CsCl-type LuAu, (111) in-plane biaxial strain of -3% by revPBE+D3(BJ)+SOC -> DOS near E_F (about ±0.2 eV) 0.497 states/eV per atom, ⟨v_F⟩ 6.685 10⁵ m/s
GaS (space group P63/mmc), started as NiAs type by MS2 -> DOS near E_F (about ±0.2 eV) 0.289 states/eV per atom, ⟨v_F⟩ 7.770 10⁵ m/s
MnFeNi (space group P3m1), +5.4% shear strain between [0001] and [1-100] by r2SCAN -> DOS near E_F (about ±0.2 eV) 1.179 states/eV per atom, ⟨v_F⟩ 2.959 10⁵ m/s, energy difference ΔE with respect to the unstrained lattice 11.27 meV atom⁻¹, τ_shear 6.611 GPa
α-AuTi3 (space group Pm-3m) by r2SCAN -> DOS near E_F (about ±0.2 eV) 1.471 states/eV per atom